PBEsol on HSE06 geometries gives a pair made of a substitutional Y impurity at the Hf site and a substitutional Ta impurity at the Hf site (Y(Hf)–Ta(Hf)) in polar orthorhombic hafnium oxide (Pca2₁, orthorhombic) (charge -1, spin 1/2, about C1 symmetry, nucleus: Y with 7 O at 2.19 to 2.35 Å, part of the defect, 3.7 Å from the atom with the most spin) (remark: hardly checked against measurements for such a metal; the electron may be partly the host's own; the isotropic part lacks core polarization) an isotropic part of the ⁸⁹Y hyperfine tensor of -0.28 MHz and an anisotropic ⁸⁹Y hyperfine parameter b (A∥ = a + 2b) of -0.09 MHz.

ωB97M-V with measured sublimation enthalpies and rev-vdW-DF2's formation energy of the solid gives the reaction Ti(CH3)2Cp2(g) + 12 H2(g) + 2 SiH4(g) → TiSi2(s) + 12 CH4(g) (remark: this method missed its lab check) a ΔH_298K for the reaction of -12.86 eV.

rev-vdW-DF2 predicts that the band of the antisymmetric Ru-C stretch of CH bonded to two C and Ru (4 modes per cell) at the reacting site after the step RuCp2 → C10H9Ru* + H* (RuCp2 dissociates at a C-H bond of a ring) on Ir(111), with a quarter layer of O in fcc hollows (2×2) (1.0 nm² cell) (remark: not checked against measurements; the product may have lower forms) has an IIR per cell (E ⊥ surface) of 13 km/mol.

HSE06 on r2SCAN+rVV10 geometries gives Sr in place of Hf paired with a vacancy of O at the 180° domain wall on (100) in polar orthorhombic (Pca21) Hf0.5Zr0.5O2 (with the tetragonal pattern reversed and the polar layers in register, cations ordered in planes that alternate along c, charge 0, defect at (0, 0, 0) and (0.25, -0.25, 0.25) of the non-polar parent's cell, 3-fold O site, one defect per 51 Å² of wall, wall moving with oxygen crossing the cation plane) (remark: not checked against measurements) a domain-wall motion barrier without the defect, for the same wall area of 0.106 eV.

r2SCAN gives an O atom (bonded to 2 In, 1 Ga and 1 Zn; to 1 In, 1 Ga and 2 Zn without the defect; 3.95 Å from the defect) at interstitial H (charge +1; as a hydroxyl; nearest metals Zn at 2.3 Å, In at 2.6 Å, Ga at 2.8 Å, Zn at 2.9 Å and Ga at 2.9 Å) in amorphous In-Ga-Zn oxide (In:Ga:Zn = 1:3:2) (remark: not checked against measurements; a learned potential made the glass; includes a lasting rearrangement of the glass; without the cell's charged background, about 0.2 eV higher per unit of positive charge; with the core hole its sign may differ) an initial-state O 1s core-level shift (CLS) from the mean O binding energy in the defect-free film of 0.39 eV and an initial-state oxygen 1s core-electron binding energy minus that of the same atom without the defect of 0.41 eV.

r2SCAN predicts that Va(Ta)-mediated Cr(Ta) diffusion in cubic tantalum (Im-3m, cubic) (path: the lowest for long-range travel) (remark: the same calculation in PBEsol missed its lab check) has a ΔVm (> 0 if the migration barrier rises under compression) of 4.6 Å3, a lowest slope of migration energy vs. tensile biaxial strain in the (110) plane among hop orientations of -65 meV/%, a rate of change of the diffusion barrier with equibiaxial tensile strain in the (110) plane, highest value over orientations of -47 meV/% and a strain derivative of the migration barrier for uniaxial stress along [100] (tensile strain positive) of -15 meV/%.

r2SCAN+rVV10 gives GaMe3 adsorbed on bare GaSb(110) (coverage 0.63 per nm², intact) (remark: at best metastable, as a reacted form is lower in r2SCAN+rVV10) a min. d(Ga–Sb), adsorbate Ga to surface Sb of 2.86 Å and a largest Δr(Ga–C) upon adsorption of 0.087 Å.

HSE06 on r2SCAN geometries predicts that an O atom (of a hydroxyl; neighbours Zn at 2.01 Å (which has 5 O), Ga at 2.16 Å (5 O), In at 2.31 Å (5 O); H at 0.967 Å; 0.97 Å from the defect) at interstitial H (charge -1; as a hydroxyl; nearest metals Zn at 2.4 Å, In at 2.5 Å, In at 2.5 Å, Ga at 2.7 Å and Ga at 2.7 Å) in amorphous In-Ga-Zn oxide (In:Ga:Zn = 2:3:1) (remark: such values missed their lab check; a learned potential made the glass; metals trap two of the electrons, and in HSE06 such forms are almost never as stable as charge +1) has a ¹⁷O C_Q of -6.68 MHz and a quadrupolar asymmetry of 0.28.

LAK on r2SCAN geometries predicts that a Zn atom (bonded to 4 O at 1.91 to 1.97 Å) in amorphous In-Zn oxide (In:Zn = 1:2) (defect-free, quenched sample 4) (remark: such values missed their lab check; a learned potential made the glass) has a C_Q(⁶⁷Zn) of 20.5 MHz.

rev-vdW-DF2 on r2SCAN+rVV10 geometries gives one S atom on free-standing monolayer h-BN with a four-atom hole (one N and its three neighbours) (remark: barely checked against measurements; bonds of the sheet break open) a change in adsorption energy from the pristine sheet to the deepest site, negative if more strongly bound of -4.82 eV.

PBEsol on HSE06 geometries gives a pair made of a substitutional Ti impurity at the Hf site and a substitutional F impurity at the O site (Ti(Hf)–F(O)) in tetragonal hafnium silicate (I4₁/amd, tetragonal) (charge 0, spin 1/2, about Cs symmetry, nucleus: Ti with 7 O at 2.01 to 2.33 Å, part of the defect and with the most spin) (remark: transition-metal guests' couplings missed their lab check; much of the isotropic part may be the PAW potential's error; the orbital term is left out, and may be large) an isotropic hyperfine parameter a for ⁴⁷Ti of 37.2 MHz.

r2SCAN+rVV10 gives the band of the Si-O stretch of OH bonded to Si (mixed with the bend of OH bonded to Si; motion of the slab's own bonds; the higher in wavenumber of 2 such; one mode per cell) at the reacting site before the step O-H* + SiMe2(NMe2)2 → O-SiMe(NMe2)2* + CH4 on amorphous SiO₂ with a surface OH density of 4.1 nm⁻² (1.5 nm² cell) (remark: one small patch, and a learned potential made the glass) an average length of the stretching bonds of 1.596 Å, a Cartesian force constant of the bonded pair projected onto the bond axis of 32.1 eV/Å² and a relative weight of the specified vibration in the band of 46 %.

r2SCAN+rVV10 gives an O vacancy near the interface of amorphous SiO2 on monolayer MoS2 (4.5 Å into the amorphous SiO2 from interface 1, total charge 0, reaction: Si-Si + H2O → Si-OH + H-Si) (remark: one path at one site in one model; may include a change elsewhere in the stack; the reactants have a lower arrangement; not checked against measurements) an energy of the initial state with respect to the neutral site plus free H₂O of -0.63 eV.

TASK predicts that interstitial O near the interface of amorphous HfO2 on amorphous InGaZnO4 (4.5 Å into the amorphous InGaZnO4 from interface 2, bonded to 2 O at charge +2, bonded to 1 In + 2 Zn at charge -2) (remark: one site in one model; a metastable level in HSE06; the glass itself may hold the carrier; the defect moves or rebonds away from this site; not converged with the cell's size; its depth differs with its charge; the same calculation in HSE06 missed its lab check) has a trap energy ET − EV for the -1/-2 transition, with respect to the a-InGaZnO₄ valence band of 0.95 eV.

HSE06 gives a substitutional Ge impurity at the P site (Ge(P)) in zinc-blende gallium phosphide (charge 0, spin 1/2, about C1 symmetry, nucleus: P with 4 Ga at 2.35 to 2.37 Å, 3.83 Å from the atom with the most spin) (remark: sensitive to the k-mesh; the isotropic part lacks core polarization) a ³¹P Fermi contact hyperfine constant of 16.5 MHz and a ³¹P anisotropic hyperfine coupling constant b (A∥ = a + 2b) of 11.9 MHz.

r2SCAN ΔSCF on r2SCAN+rVV10 geometries gives a surface O atom (bonded to Ti, and to Al of the adsorbate; 0.2 Å below the adsorbate-free surface's top heavy atom) beside the adsorbed product of the step O-H* + AlCl3 → O-AlCl2* + HCl on OH-terminated anatase TiO₂(001) (4.7 terminal OH nm⁻²) (coverage 0.78 per nm²) (remark: its lab check passed, but had no case like this; the real surface's full reconstruction is left out; the product may have lower forms) a BE(O 1s) relative to E_vac of the surface prior to adsorption (single-line experimental calibration) of 535.66 eV, an O 1s chemical shift referenced to the substrate's own O 1s line of 0.01 eV, an initial-state O 1s chemical shift referenced to the substrate signal of -0.68 eV and a final-state term of ΔEB(O 1s) relative to the substrate peak of 0.69 eV.

DD-RSH-CAM gives a substitutional Rh impurity at the Ge site (Rh(Ge)) in alpha-germanium selenide (remark: this charge state isn't settled) a nearest-neighbour Rh–Se distance, charge state +1 of 2.47 Å, a distance of the Rh atom from the lattice site, charge +1 of 0.97 Å, a nearest-neighbour Rh–Se distance, charge state 0 of 2.50 Å and a distance of the Rh atom from the lattice site, charge 0 of 0.94 Å.

RPBE//rev-vdW-DF2 predicts that CHCCHCC on the Al-precovered (14.3 atoms nm⁻²), Al/Co-terminated CoAl(110) surface (0.91 nm² cell) (remark: the same calculation in rev-vdW-DF2 missed its lab check on clean surfaces; the surface itself rearranges) has a formation energy relative to CH₄(g) and H₂(g) of 8.74 eV and an adsorption energy relative to that on the clean surface (positive = destabilized) of 1.16 eV.

PBEsol gives diffusion of the pair of substitutional Si and a vacancy on Cu sites in bulk θ-CuAl2 (remark: not checked against measurements; a path might leave an antisite behind) a migration energy of 1.03 eV.

HSE06 on r2SCAN geometries predicts that a Zn atom (bonded to 4 O; 3.16 Å from the defect) at an O vacancy holding one H (charge -1; as H on metal; the missing O was bonded to 5 Zn; nearest metals Zn at 2.0 Å, Zn at 2.0 Å, Zn at 2.2 Å, Zn at 2.4 Å and Zn at 2.5 Å) in amorphous Ga-Zn oxide (Ga:Zn = 1:5) (remark: such values missed their lab check; a learned potential made the glass; it may ionize in a larger cell; metals trap two of the electrons, and in HSE06 such forms are almost never as stable as charge +1) has a C_Q(⁶⁷Zn) of -12.6 MHz.

DD-r2SCAN predicts that a pair made of an interstitial H atom and a substitutional Zr impurity at the Al site (Hᵢ–Zr(Al)) in alpha-alumina (R-3c, rhombohedral) (in its lowest form at each charge) (remark: the pair may not be bound; not checked against measurements) has a lowest principal value of the defect elastic dipole, q = +2, Fermi energy at the valence-band maximum (expansion positive) of 15.0 eV, an elastic dipole tensor, middle principal component, q = +2, EF at VBM, positive if the defect expands the lattice of 23.4 eV and a largest elastic dipole eigenvalue at charge +2, Fermi energy at the valence-band maximum (positive if the lattice expands) of 44.7 eV.

transition-state theory on RPBE with PBEsol's prefactor gives a lone Zr ad-atom on W(211) (remark: the same calculation in r2SCAN+rVV10 missed its lab check on barriers; the prefactor is assumed, and may be tenfold off) a rate constant kex(25 °C) per path for exchange with a surface atom of 2e-24 s⁻¹, a rate constant kex(100 °C) per path for exchange with a surface atom of 3.7e-17 s⁻¹, a rate constant kex(250 °C) per path for exchange with a surface atom of 6.9e-09 s⁻¹ and a rate constant kex(400 °C) per path for exchange with a surface atom of 0.00027 s⁻¹.

rev-vdW-DF2 gives an ordered monolayer of the thiol C11H24S (R-SH → RS* + ½ H2, R = undecyl) on adsorbate-free Ni(111) surface (4.81 molecules per nm², 1 per cell) (remark: not checked against measurements; uncertain by about 0.2 μB) a m_spin(coated FM slab) − m_spin(uncoated FM slab) of -0.5 μB per molecule.

CCSD(T)//ωB97X-D3(BJ) gives the gas-phase dissociative electron attachment e⁻ + Pt(MeCp)Me → PtMe⁻ + MeCp (remark: not checked against measurements; a ground state's spin is unsure) a reaction threshold energy from thermochemistry at 0 K of 1.00 eV.